First-principles data

| compound | symmetry | system | method | result |
|---|---|---|---|---|
| Sc4Hf3O12 | P1, #1 | Cu_i | the study of a defect (r2SCAN, against HSE06's band edges) | formation energy of the defect with the Fermi level at mid-gap, under growth conditions that favour it 2.83 eV; E_f(Cu_i) at E_F = E_VBM + E_g/2 with μ_Cu at its elemental value 2.83 eV |
| CaTiGe | P4/nmm, #129 | - | r2SCAN | elastic shear modulus 38 GPa; elastic modulus 94 GPa |